DFT results

When a single Cu adatom on the Mo(110) surface whose outermost layer is one-quarter Ta is calculated with r2SCAN+rVV10 (remark: the added element's arrangement is assumed), the shortest interatomic distance to Mo at the equilibrium adsorption site (lowest in energy) is 2.52 angstrom, the adsorption height at the most stable site, measured from the clean surface's topmost atom is 1.84 angstrom, the Bader charge in the most favourable adsorption site is -0.29 e and the adatom local spin magnetic moment, magnitude, by Hirshfeld analysis at the energetically most favourable site is 0.00 μB.